DFT results

Calculations on antipolar Pbca-HfO₂ with 3.12% O-site vacancies that are not charge-compensated (pseudomorphic to the polar phase's (001) plane biaxially strained by -2%, adopting its own minimum-energy orientation, Hf₃₂O₆₂ cell) with DFT (r2SCAN) (remark: not checked against measurements) yield a shortest pseudocubic lattice parameter of 4.927 angstrom, an intermediate axis length of the pseudocubic unit cell of 5.140 angstrom and a longest edge of the pseudocubic cell of 5.232 angstrom.
With rev-vdW-DF2, we obtain for Ni(CO)4 adsorbed on Ni-terminated δ-Ni2Si(100) (axes b < a < c) precovered with 22.9 Ni per nm² (1.05 nm² cell) (remark: it may split as it lands) a shortest bond from adsorbate Ni to surface Ni of 2.33 angstrom, a shortest C–Ni bond length between adsorbate and surface of 1.86 angstrom, a shortest O–Ni bond length between adsorbate and surface of 2.02 angstrom, a longest Ni-C bond length in the adsorbate of 2.07 angstrom and a longest C-O bond length in the adsorbate of 1.23 angstrom.
Calculations on a Zn atom (bonded to 4 O; 3.20 Å from the defect) at an O vacancy (charge 0; the missing O was bonded to 4 Zn; nearest metals Zn at 1.7 Å, Zn at 1.7 Å, Zn at 1.8 Å, Zn at 2.4 Å and Zn at 3.2 Å) in amorphous In-Zn oxide (In:Zn = 1:5) with DFT (r2SCAN) (remark: not checked against measurements; a learned potential made the glass; with the core hole its sign may differ) yield an initial-state Zn 1s core-level shift (CLS) from the mean Zn binding energy in the defect-free film of 0.10 eV and an initial-state Zn 1s core-level shift (CLS) from the same atom's binding energy in the pristine structure of 0.05 eV.
Calculations on the reaction Ni(CH2CHCH2)(Cp)* + H* → Ni(Cp)* + CH3CHCH2* on Ni(111) with rev-vdW-DF2 (remark: this method missed its lab check; the program warned about an electronic state; the path may rise further; only an estimate, as no saddle converged) yield an activation barrier from reactants adsorbed at infinite separation of 0.88 eV.
With harmonic transition-state theory on rev-vdW-DF2, we obtain for the reaction Ru(acac)2(CO)2* → Ru(acac)(CO)2* + acac* on Ru(10-15) (acac: acetylacetonate) (remark: this method missed its lab check on barriers; the barrier may be far too high, as the path may not begin at the reactant's lowest pose; DFT didn't follow the whole path) a log10 of the forward rate coefficient in s⁻¹ at 200 °C of 10.1, a log10 of the forward rate coefficient in s⁻¹ at 300 °C of 10.6 and a log10 of the forward rate coefficient in s⁻¹ at 400 °C of 10.9.
Calculations on CHCHCCHC* → CHCCHC* + CH* on Ir(100) with harmonic transition-state theory on optB88-vdW//rev-vdW-DF2 (remark: the same calculation in rev-vdW-DF2 missed its lab check on barriers) yield a log10 of the forward rate coefficient in s⁻¹ at 200 °C of -0.1, a log10 of the forward rate coefficient in s⁻¹ at 300 °C of 2.2, a log10 of the forward rate coefficient in s⁻¹ at 400 °C of 3.9 and a log10(k_rev/s⁻¹) at 300 °C, per site at unit coverages of -1.0.
Calculations on the reaction GeH3SiH3(g) → GeH2SiH3* + H* (dissociative adsorption) at the two atoms of one dimer (bare Si and bare Si) on 2×1-reconstructed Si(001) with all other surface sites terminated by H (2.36 nm² surface cell) with r2SCAN+rVV10 (remark: so low a frequency is only rough) yield a lower limit on νi of the TS imaginary mode of 126 1/cm.
With HSE06 (partly with r2SCAN force constants) + T-matrix and Boltzmann transport, we obtain for the Cl_As defect in zinc-blende boron monoarsenide (defect charge +2, carrier-phonon scattering not included) (remark: the same calculation in r2SCAN missed its lab check on dopants that give free carriers; rough, as it's largely extrapolated to long waves; from a small supercell, whose images affect the defect strongly; rough, as an atom is too loosely held to be harmonic) a κL at 300 K with 1 × 10²¹ defects/cm³ of 23.1 W/(m·K).
Calculations on a Ta atom (in C8H23N4Ta; bonded to 4 N, and to O of the surface) of the adsorbed product of the step O-Ta(NMe2)4* + H → O-Ta(NMe2)3(NMeCH2)* + H2 (earlier: Ta(NMe2)5 binds at O-H and loses NMe2 as HNMe2) on (101)-oriented α-cristobalite SiO₂ with a single-silanol surface concentration of 4.9 × 10¹⁴ cm⁻² (coverage 0.61 × 10¹⁴ cm⁻²) with r2SCAN+rVV10 (remark: the product may have lower forms) yield a distance from Ta to its nearest bonded N neighbour of 1.95 angstrom, a longest Ta-N bond distance of 2.12 angstrom, a bond length between adsorbate Ta and surface O of 2.00 angstrom and a height z (z = 0 at the top heavy atom of the adsorbate-free surface) of 2.0 angstrom.
With DFT (r2SCAN), we obtain for an O atom (bonded to 3 In and 1 Zn; to 2 In and 1 Zn without the defect; 3.25 Å from the defect) at an O vacancy (charge +2; the missing O was bonded to 3 In and 1 Zn; nearest metals Zn at 1.3 Å, In at 2.3 Å, In at 2.4 Å, In at 2.9 Å and Zn at 3.2 Å) in amorphous indium-zinc oxide (5:1 In:Zn) (remark: not checked against measurements; a learned potential made the glass; includes a lasting rearrangement of the glass; without the cell's charged background, about 0.2 eV higher per unit of positive charge; with the core hole its sign may differ) an initial-state O 1s core-level shift (CLS) from the mean O binding energy in the defect-free film of 0.30 eV and an initial-state O 1s core-level shift (CLS) from the same atom's binding energy in the pristine structure of 0.50 eV.
With LAK on r2SCAN geometries, we obtain for an H atom (neighbours In at 1.94 Å (which has 5 O), In at 2.21 Å (5 O); nearest O at 2.78 and 2.91 Å) at an O vacancy holding one H (charge +1; as H on metal; the missing O was bonded to 4 In; nearest metals In at 2.2 Å, In at 2.4 Å, In at 2.6 Å, In at 2.7 Å and Ga at 2.9 Å) in amorphous indium-gallium oxide (3:1 In:Ga) (remark: such values missed their lab check, which had only other elements; a learned potential made the glass) a ²H quadrupole coupling constant C_Q of 0.039 MHz and an asymmetry parameter η of the electric field gradient tensor of 0.32.
With DFT (r2SCAN), we obtain for a near-interface oxygen interstitial in SiO₂/4H-SiC(112̄0) (in a-SiO₂, 3.5 Å from interface 1, nearest neighbours 1 O + 1 Si (q = +1) and 2 Si (q = -2)) (remark: one site in one model; a metastable level in HSE06; the defect moves or rebonds away from this site; not converged with the cell's size; its depth differs with its charge; the same calculation in HSE06 missed its lab check) a -1/-2 CTL referenced to the 4H-SiC VBM of 0.02 eV.
With RPBE ΔSCF on r2SCAN+rVV10 geometries, we obtain for a surface Co atom (bonded to H and 9 Co, and to C of the adsorbate; 0.1 Å above the adsorbate-free surface's top heavy atom) beside intact adsorbed AlEt3 on bare Co(0001) (coverage 1.19 per nm²) (remark: its lab check passed, but had no case like this; partly dissociated, with a bond stretched by over 18%; at best metastable, as a reacted form is lower; about the mean of a spin-split line) a Co 2p3/2 binding energy shift relative to the substrate peak of -0.15 eV.
Calculations on the reaction Al(CH3CH(CH2)CH3)(iPr-amd)* → Al(CH3CH(CH2)CH3)* + iPr-amd* on Al/Cu-terminated η2-CuAl(001) (axes b < c < a) (iPr-amd: N,N'-diisopropylacetamidinate) with harmonic transition-state theory on RPBE//rev-vdW-DF2 yield a log10 of the forward rate coefficient in s⁻¹ at 200 °C of 7.5, a log10 of the forward rate coefficient in s⁻¹ at 300 °C of 8.7, a log10 of the forward rate coefficient in s⁻¹ at 400 °C of 9.5 and a log10(k_rev/s⁻¹) at 300 °C, per site at unit coverages of 2.6.
With TASK on r2SCAN geometries, we obtain for I-doped InGaZnO₄ (R3m, 2.78% of O sites substituted, 1.4×10²¹ cm⁻³) (Ga and Zn on distinct layers, neutral supercell dopants, site coordinated by 1 Ga + 3 Zn, host r2SCAN lattice constants, SOC neglected) (remark: not checked against measurements) an EF − EC of 1.257 eV.
With rev-vdW-DF2, we obtain for WOF₄(ads) on Si-terminated t-WSi₂(112) (W precoverage = 18.5 nm⁻²) (1.24 nm² surface supercell) (remark: this method missed its lab check on clean surfaces; an adsorbed state may be short-lived; it may split as it lands; the layer is metastable; it binds differently on the clean surface) a ΔE_ads relative to the clean surface (positive = weaker adsorption) of -4.86 eV.
With rev-vdW-DF2, we obtain for the reaction BH3* → BH2* + H* on Mo(110) precovered with 10.7 O per nm² (1.12 nm² cell) (remark: this method missed its lab check on clean surfaces' barriers; the layer rearranges into a higher form than its reference, and a lower one may exist; the layer rearranges into a lower form than its reference; the layer has a lower arrangement that the search missed) a reverse activation barrier from the separately adsorbed products of 0.32 eV.
With PBEsol on r2SCAN geometries, we obtain for Sc diffusion by exchange with a vacancy in molybdenum mononitride (MoN) (space group Pnma, orthorhombic) (on the Mo site, paired with a V_Mo, axes b < c < a, rich limits from the pure elements or spontaneous vacancy formation, competing phases ignored) (remark: the same calculation in r2SCAN missed its lab check; the perfect host can distort, which makes this less sure; a structure wasn't relaxed in its final electronic state; diffusion in real samples may be far faster) a Mo-rich activation energy for diffusion via equilibrium vacancies of 3.92 eV and a N-rich activation energy for diffusion via equilibrium vacancies of 2.85 eV.
With r2SCAN with semicore states, we obtain for an In atom (bonded to 6 O at 2.12 to 2.25 Å) in amorphous indium-gallium oxide (1:5 In:Ga) (pristine structure from quench run 6) (remark: such values missed their lab check, which had only other elements; a learned potential made the glass) a ¹¹⁵In NQCC (C_Q) of -122 MHz.
Calculations on wurtzite-type ZnO with lithium substituted on 8.33% and boron on 8.33% of the cation sites (stress-free, one Zn₄₀Li₄B₄O₄₈ SQS, homogeneous ferroelectric reversal along the path through the layered-hexagonal nonpolar reference) with DFT (PBEsol) (remark: the same calculation in r2SCAN+rVV10 missed its lab check; real films switch at far lower fields) yield an ideal coercive field from the steepest point of the switching energy profile, forward of 17.1 MV/cm and an intrinsic Ec from the steepest slope of the path (backward) of 23.6 MV/cm.
Calculations on the reaction O(surface) + Cl2(g) → 2 Cl(surface) + 1/2 O2(g) on initially bare α-Al2O3(1-102), after replacing 6.6 O per nm² by 2 Cl each (1.22 nm² cell) with RPBE//r2SCAN+rVV10 (remark: not checked against measurements; a rebuilt layer, which a real surface needn't reach) yield a cumulative average reaction energy up to this coverage, starting from zero of 0.31 eV.
Calculations on Hf diffusion by exchange with a vacancy in iridium monosilicide (IrSi) (space group Pnma, orthorhombic) (at an Ir lattice site with a paired Ir vacancy, cell axes ordered b < a < c, rich limits bounded by the pure elements or by spontaneously forming vacancies, no competing compounds included) with DFT (r2SCAN) (remark: this method missed its lab check; diffusion in real samples may be far faster) yield an Ir-rich activation energy for diffusion via equilibrium vacancies of 4.27 eV and a Si-rich activation energy for diffusion via equilibrium vacancies of 2.81 eV.
With r2SCAN on r2SCAN+rVV10 geometries, we obtain for intact adsorbed pyrrole on distorted form of the adsorbate-free c-TaN(100) surface (coverage 0.65 × 10¹⁴ cm⁻²) (remark: the thin slab distorts; the surface is metastable, as it has a lower form) a work function with the adsorbate present of 3.03 eV.
Calculations on LiRh₃ (space group Imm2, orthorhombic) with TASK (remark: not checked against measurements) yield a ρ₀λ product along a (constant mean free path approximation) of 4.62 ×10⁻¹⁶ Ω m², a ρ₀λ product along b (constant mean free path approximation) of 9.96 ×10⁻¹⁶ Ω m², a ρ₀λ product along c (constant mean free path approximation) of 6.73 ×10⁻¹⁶ Ω m² and a ρλ averaged over directions at constant λ of 6.45 ×10⁻¹⁶ Ω m².